First-principles data

We ran r2SCAN meta-GGA on nitrogen substituting for oxygen in amorphous InGaZnO4 generated with a cooling rate of 3 K/ps (O position, pre-defect bond distances (Å): 1.88 (Ga), 2.02 (Zn), 2.10 (Zn), 2.29 (In)) (remark: a learned potential made the glass; not checked against measurements, and a related check on crystals missed; one site in one model) and found that its reaction energy of filling the O vacancy (negative if favourable) (from ½N2, charge 0 when empty and -1 when filled, Fermi level at the conduction band minimum) is 0.00 eV and its reaction energy of filling the O vacancy (negative if favourable) (from ½N2, charge +2 when empty and -1 when filled, Fermi level at the conduction band minimum) is 0.70 eV. We ran HISS on chlorine substituting for oxygen in amorphous Ga2O3 (O site, originally CN = 3 with r(O–Ga) = 1.90, 1.90, 1.98 Å) (remark: a learned potential made the glass; not checked against measurements; one site in one model) and found that its reaction energy of filling the O vacancy (negative if favourable) (from ½Cl2, charge 0 when empty and +1 when filled, Fermi level at the conduction band minimum) is -0.53 eV and its reaction energy of filling the O vacancy (negative if favourable) (from ½Cl2, charge +2 when empty and +1 when filled, Fermi level at the conduction band minimum) is -2.61 eV. We ran HSE06 hybrid DFT on fluorine substituting for oxygen in amorphous indium gallium zinc oxide (In:Ga:Zn = 2:1:2) (O position, pre-defect bond distances (Å): 1.94 (Ga), 1.98 (Zn), 1.99 (Zn), 2.22 (In)) (remark: a learned potential made the glass; not checked against measurements; one site in one model) and found that its reaction energy of filling the O vacancy (negative if favourable) (from ½F2, charge 0 when empty and +1 when filled, Fermi level at the conduction band minimum) is -4.90 eV and its reaction energy of filling the O vacancy (negative if favourable) (from ½F2, charge +2 when empty and +1 when filled, Fermi level at the conduction band minimum) is -5.05 eV. We ran DD-PBE0 on nitrogen substituting for oxygen in amorphous indium gallium zinc oxide (In:Ga:Zn = 1:3:2) (parent site O, CN = 3: Ga (1.85 Å), In (2.09 Å), In (2.09 Å)) (remark: a learned potential made the glass; not checked against measurements, and a related check on crystals missed; one site in one model) and found that its reaction energy of filling the O vacancy (negative if favourable) (from ½N2, charge 0 when empty and -1 when filled, Fermi level at the conduction band minimum) is 0.00 eV and its reaction energy of filling the O vacancy (negative if favourable) (from ½N2, charge +2 when empty and -1 when filled, Fermi level at the conduction band minimum) is -1.12 eV.